First-principles data

compound & space group & case & method & remark & result \\
\hline
adlayer of tmeda on Ni(111) & - & 0.85 nm² cell, tmeda: tetramethylethylenediamine & r²SCAN+rVV10//rev-vdW-DF2 & not checked against measurements & mean adsorption energy per adsorbate (negative if bound) (1.2 per nm²) -1.92 eV; mean adsorption energy per adsorbate (negative if bound) (2.4 per nm²) -1.27 eV \\
aq. reaction producing CH$_3$COOH + Ge(OH)(GeH$_3$)$_2$(SiH$_3$) from CH$_3$C(O)OOH + GeH(GeH$_3$)$_2$(SiH$_3$) & - & undissociated molecules at 1 mol/L in pure water, no explicit solvent & ωB97M-V/C-PCM//B3LYP-D4 & checked against only a few measurements & Gibbs energy of reaction at 25 °C -339.6 kJ/mol \\
bare InP(110) following fluorine adsorption, 12.2 × 10¹⁴ cm⁻² F added & - & removal of one surface atom as InF3(g), 1.47 nm² cell & HSE06//r²SCAN+rVV10 & not checked against measurements; a rebuilt layer, which a real surface needn't reach; an upper bound & removal energy (at the easiest site found, with any ligands taken from the surface) 4.69 eV \\
amorphous InGaZnO_x (In/Ga/Zn molar ratio 3/1/1) & - & O atom (bonded to 3 In; 3.19 Å from the defect) at interstitial H (charge -1; as H on metal; nearest metals In at 1.8 Å, In at 2.2 Å, Ga at 2.9 Å, In at 3.0 Å and Zn at 3.7 Å) & HSE06 on r²SCAN geometries & such values missed their lab check; a learned potential made the glass; usually not the lowest form at this charge; includes a lasting rearrangement of the glass & quadrupole coupling C_Q of ¹⁷O 5.32 MHz \\
second transition state in the aqueous cleavage of the Sn-O bond of Sn(OH)3-OZn(OH)(H2O)2 (a cluster model of an oxide of In, Ga, Zn or Sn, such as IGZO or ITO) by H2O2 (keeping its O-O bond) & - & 3 further explicit waters, etchant at 1 mol/L, a path on which the metal first binds the new group; at this point: 2 H transfers & ωB97M-V/SMD//B3LYP-D4 & - & Sn-O Wiberg bond order (bond to the leaving group) 0.28; intrinsic atomic orbital charge on the central Sn 1.92 e; intrinsic atomic orbital charge on the leaving O -0.84 e \\
amorphous form of InGaZnO$_4$ & - & O atom (bonded to 1 In and 2 Ga; 3.77 Å from the defect) at an O vacancy (charge +2; the missing O was bonded to 3 In and 1 Ga; nearest metals In at 2.1 Å, Ga at 2.3 Å, In at 2.5 Å, In at 3.0 Å and Ga at 3.3 Å) & HSE06 on r²SCAN geometries & such values missed their lab check; a learned potential made the glass; includes a lasting rearrangement of the glass & quadrupole coupling C_Q of ¹⁷O 5.54 MHz \\
the gas-phase reaction Ta(iPr)Cl4 → TaHCl4 + propene & - & - & transition-state theory on CCSD(T)//PBE0-D3(BJ) & not checked against measurements; the saddle lies below the separated products & log10 of the high-pressure rate constant in s⁻¹ (200 °C) 1.5; log10 of the high-pressure rate constant in s⁻¹ (300 °C) 3.5; log10 of the high-pressure rate constant in s⁻¹ (400 °C) 4.9 \\
the gas-phase reaction Al(CH3)2Cp → Al(CH2)Cp + CH4 & - & - & CCSD(T)//PBE0-D3(BJ) & not checked against measurements & reaction enthalpy at 298 K 222.8 kJ/mol \\
corundum (aluminium oxide) & - & argon interstitial ($\mathrm{Ar_{i}}$), with the pure elements as reservoirs & HSE06 & a lower state may be missing; not checked against measurements & formation energy with Fermi level in mid gap 12.66 eV; most stable charge with Fermi level in mid gap 0.00 e; formation energy with Fermi level at valence band top (charge +3) 6.08 eV; formation energy with Fermi level at valence band top (charge 0) 12.66 eV; formation energy with Fermi level at valence band top (charge -2) 28.14 eV \\
hexagonal GaN (gallium(III) nitride) & P6$_3$mc & Ge substituting for N at the I1 intrinsic stacking fault on (0001), charge -1 & PBEsol on r²SCAN geometries & not checked against measurements & segregation energy (on the site nearest the fault plane, negative if bound, from the side of the polar fault on which the guest's energy is lower) -0.040 eV \\
rutile TiO2 with 1 Pb for Ti and 1 O vacancy in 8 formula units & - & lowest arrangement found, stress-free, space group Cm, the ideal rutile cell's axes a ≤ b, single domain at 0 K and fixed strain & r²SCAN+rVV10 with PBEsol's Born charges and ε∞ & this method missed its lab check; the rutile cell is partly reconstructed; the cell is polar, so this may be a frozen ferroelectric's response; undoped rutile TiO2 comes out much too soft & lowest principal static permittivity 47.8; middle principal static permittivity 53.3; highest principal static permittivity 60.1 \\
heavily doped β-Ga$_2$O$_3$ (C2/m) in which Ta occupies 1.67% of the Ga positions (N_Ta = 6.3×10²⁰ cm⁻³) & - & periodic array of neutral dopants, site beside 6 O, at the undoped r2SCAN lattice, no spin-orbit coupling & LAK on r²SCAN geometries & the same calculation in HSE06 missed its lab check & calculated change in the band gap on doping (between the host-like band edges) 0.000 eV \\